Simulation summary

formula & space group & functional & theoretical smallest direct gap [eV] & hole mass (harmonic mean over directions) [m_e] \\
\hline
tetragonal Pb2CdO3 & I4/mmm & HSE12 & 2.270 & 0.550 \\